Computed values

According to AM05, tetragonal YMn2Al2C in P4/mmm has an electronic density of states near the Fermi level (within about 0.4 eV) of 0.565 states/eV per atom, a DOS spin polarization near EF of -13.49 % and a highest spin moment of any atom of 1.003 Bohr magnetons.

At the r²SCAN level, BaScAs in P4/nmm shows an electronic density of states near the Fermi level (within about 0.4 eV) of 0.892 states/eV per atom.